MACE-MPA-0 (machine-learned potential) gives SnCu2Mg in #194 a formation energy of -0.09 eV/atom. PET-OMat-S (machine-learned potential) predicts that FeMnPb4Se4Te2 in #156 (2 + 2 superlattice) has a formation energy of -0.32 eV/atom. GGA-PBE predicts that Ta2W2GeSi7 in Imm2 (1 + 1 superlattice) (remark: doubtful: it includes the strain energy of another functional's geometry) has a formation energy of -0.32 eV/atom. PET-OMAD-S (machine-learned potential) gives Zn3LiNaTe4 in #215 (1 + 1 superlattice) a formation energy of -0.52 eV/atom.